## trigonal SiO2 (01-11)/cubic C (111) stack, coincidence cell 3
r2SCAN+rVV10 results
minimum distance across the interface d_min: 1.39 Å

## Al (111)/MgTiO3 (0001) stack
r2SCAN+rVV10 results
minimum distance across the interface d_min: 1.85 Å
interface dipole barrier: 1.63 eV

## Ti5Si3 (10-10)/SnSe (100) [Pnma] stack
r2SCAN+rVV10 results
minimum distance across the interface d_min: 2.50 Å
interface dipole barrier: 0.0800 eV

## Fm-3m Al(111) on P-3m1 MgBr2(0001)
r2SCAN+rVV10 results
minimum distance across the interface d_min: 3.68 Å
interface dipole barrier: 0.248 eV

## Ti (0001)/Cs2O (0001) stack, coincidence cell 2
r2SCAN+rVV10 results
minimum distance across the interface d_min: 4.00 Å
interface dipole barrier: 2.85 eV

## P63/mmc NiSb(0001) on P-3m1 MgBr2(0001)
r2SCAN+rVV10 results
minimum distance across the interface d_min: 2.38 Å
interface dipole barrier: 1.78 eV

## Pd5B2 (100)/AlSb (110) stack
r2SCAN+rVV10 results
minimum distance across the interface d_min: 2.46 Å
interface dipole barrier: -0.222 eV

## Ir (111)/InN (0001)B stack, coincidence cell 2
r2SCAN+rVV10 results
minimum distance across the interface d_min: 2.07 Å
interface dipole barrier: 0.387 eV